DFT results

Crystal & Symmetry & Functional & Elastic stiffness constant C46 [GPa] \\
\hline
monoclinic NaTiO(AsO4) & #14 & r²SCAN & 14.2 \\